Crystal & System & Functional & Closest tellurium–germanium distance, charge state 0 [Å] & Displacement of Te from the lattice site in charge state 0 [Å] \\
\hline
orthorhombic germanium(II) selenide & tellurium-on-selenium substitution (Te$_\text{Se}$) & DD-RSH-CAM & 2.72 & 0.11 \\